First-principles data

According to ωB97X-V, the transition state for gas-phase ligand exchange between WO(CH3)F3 and Al(CH3)3 to give WO(CH3)2F2 and Al(CH3)2F (singlet pathway) has a W-F distance (breaking bond) of 2.33 Å, a W-F Mayer bond order (breaking bond) of 0.21, a Al-C distance (breaking bond) of 2.40 Å, a Al-C Mayer bond order (breaking bond) of 0.29, a W-C distance (forming bond) of 2.26 Å and a W-C Mayer bond order (forming bond) of 0.78.
At the ωB97X-D3(BJ) level, the reactant-side complex (gas-phase protolysis, W(NH2)F5 + NH3 → W(NH2)2F4 + HF) (spin multiplicity 1) shows a W-F distance (bond that the reaction breaks) of 1.92 Å, a W-F Mayer bond order (bond that the reaction breaks) of 0.88, a H-N distance (bond that the reaction breaks) of 1.01 Å, a H-N Mayer bond order (bond that the reaction breaks) of 0.96, a W-N distance (bond that the reaction forms) of 2.30 Å and a W-N Mayer bond order (bond that the reaction forms) of 0.49.